{"formula": "Hf2PdZn3", "sg": "P6/mmm, #191", "xc": "r2SCAN", "volume [Å³ per atom]": 16.6}